First-principles data

| compound | space group | theory | remark | result |
|---|---|---|---|---|
| CrSn2O5 | P-1 | r2SCAN+U | - | elastic stiffness constant C45 -4.3 GPa; elastic stiffness constant C46 6.6 GPa; elastic stiffness constant C56 14.3 GPa |
| MoPdPt | Pmmn | r²SCAN | - | σ_abs/V for a small spherical nanoparticle in water at λ = 400–700 nm 7.4 μm²/μm³; σ_abs/V for a small spherical nanoparticle in water at λ = 700–1350 nm 3.2 μm²/μm³ |
| SiOF2 | Pbcm | r2SCAN+rVV10 | elastically unstable | elastic stiffness constant C11 29.1 GPa; elastic stiffness constant C12 10.6 GPa; elastic stiffness constant C13 10.6 GPa; elastic stiffness constant C22 15.0 GPa; elastic stiffness constant C23 12.3 GPa; elastic stiffness constant C33 178 GPa |
| PdAuGa4 | P4/mmm | r²SCAN | - | average volume per atom 18.0 Å³ per atom |
| CaFe5Si3 | Cmcm | r²SCAN | - | saturation magnetisation μ_0M_s 1.01 T; spin polarization at the Fermi level -14 % |
| Ag3InBr2Cl6 | C2/m | HSE | - | calculated band gap 0.49 eV |
| CaLa7Y4 | P-1 | r²SCAN | - | resistivity × MFP, worst axis 45.3 ×10⁻¹⁶ Ω m² |
| LaAg3Al | I4mm | r²SCAN | - | unscreened Drude plasma energy 4.90 eV; first (lowest) plasmon energy 10.23 eV; plasmonic quality factor −ε_1/ε_2 at 633 nm 0.83; total solar absorptance of an opaque surface 30 %; visible light transmission (VLT) through a 10 nm film 38 %; spectral width of the indefinite-permittivity range 0.00 eV |